| Compound | Space group | System | Theory | Remark | Core-level Lu 4d binding-energy shift (relative to Lu on Hf's site at charge -1) [eV] |
|---|---|---|---|---|---|
| monoclinic HfO2 | P21/c | Lu on Hf's site next to Ti on Hf's site, charge -1, atom: Lu with 7 O at 2.14 to 2.33 Å, part of the defect | PBEsol ΔSCF on r2SCAN geometries | such values missed their lab check, which had only other elements | 0.15 |